Simulation summary

Q: What does r2SCAN meta-GGA give for B2Ru5SiTi2 [P4/mbm]?
A: The 3d orbital population per Ti atom (occupied states) is 2.7, the titanium 3d band centre (filled states only, Fermi level at zero) is -2.15 eV, the 4d orbital population per Ru atom (occupied states) is 7.3, the ruthenium 4d band centre (filled states only, Fermi level at zero) is -2.87 eV, the 3p orbital population per Si atom (occupied states) is 2.7 and the silicon 3p band centre (filled states only, Fermi level at zero) is -4.21 eV.

Q: What does r2SCAN meta-GGA give for Ni2Pt6Sn [C2/m]?
A: The 5p orbital population per Sn atom (occupied states) is 2.7 and the tin 5p band centre (filled states only, Fermi level at zero) is -5.14 eV.

Task: estimate the r2SCAN+U result for Ba4Cu3O9Ti [Pm-3n].
Answer: 5p orbital population per Ba atom (occupied states) 5.9, centroid of the occupied Ba 5p PDOS (E_VBM = 0) -10.90 eV, 3d orbital population per Cu atom (occupied states) 9.3, centroid of the occupied Cu 3d PDOS (E_VBM = 0) -4.11 eV, 3d orbital population per Ti atom (occupied states) 2.0 and centroid of the occupied Ti 3d PDOS (E_VBM = 0) -3.24 eV

Q: What does r2SCAN meta-GGA give for CoRhSc2 [Fm-3m]?
A: The 3d orbital population per Sc atom (occupied states) is 1.9, the scandium 3d band centre (filled states only, Fermi level at zero) is -2.09 eV, the 3d orbital population per Co atom (occupied states) is 7.9, the cobalt 3d band centre (filled states only, Fermi level at zero) is -1.72 eV, the 4d orbital population per Rh atom (occupied states) is 8.4 and the rhodium 4d band centre (filled states only, Fermi level at zero) is -2.83 eV.